{"formula": "CoRhYP2", "sg": "I-4m2", "case": "in the unit cell of CaRhCoP2", "xc": "DFT-HSE06", "lowest optical phonon at the zone centre (negative if imaginary) [cm⁻¹]": 114.8}
{"formula": "Au2HgSiS3Te", "sg": "Cm", "case": "+2.25% biaxial strain in the (001) plane", "xc": "DFT-PBEsol", "lowest optical phonon at the zone centre (negative if imaginary) [cm⁻¹]": 17.55}
{"formula": "Al3GaIn4Sb8", "sg": "I-4m2", "xc": "DFT-r2SCAN", "lowest optical phonon at the zone centre (negative if imaginary) [cm⁻¹]": 36.08, "mean lattice thermal conductivity at 300 K [W/(m K)]": 15.10, "lattice thermal conductivity across the c axis at 300 K [W/(m K)]": 15.48, "lattice thermal conductivity along the c axis at 300 K [W/(m K)]": 14.34, "mean lattice thermal conductivity at 300 K with a single isotope of each element [W/(m K)]": 15.21}
{"formula": "brookite (titania)", "case": "sheared by +4.5% between the [100] and [001] axes", "xc": "CHGNet 0.3.0 (machine-learned potential)", "lowest optical phonon at the zone centre (negative if imaginary) [cm⁻¹]": 86.09}
{"formula": "AlGaIn2P3Sb", "sg": "Cm", "case": "(001)-plane biaxial strain: -1%", "xc": "DFT-r2SCAN", "lowest optical phonon at the zone centre (negative if imaginary) [cm⁻¹]": 60.85}
{"formula": "Al2SSe2", "sg": "Cc", "case": "in the unit cell of Ga2SSe2", "xc": "DFT-PBEsol", "lowest optical phonon at the zone centre (negative if imaginary) [cm⁻¹]": 66.38, "mean electronic relative permittivity": 5.832, "long-wavelength refractive index (mean over directions)": 2.415}
{"formula": "Al2ZnSc3", "sg": "P4/mmm", "case": "+3% biaxial strain in (110), no Poisson relaxation", "xc": "HSEsol", "lowest optical phonon at the zone centre (negative if imaginary) [cm⁻¹]": 111.7}
{"formula": "Pd2WTi3", "sg": "Cmmm", "case": "at 3 GPa", "xc": "DFT-HSE06", "lowest optical phonon at the zone centre (negative if imaginary) [cm⁻¹]": 88.93}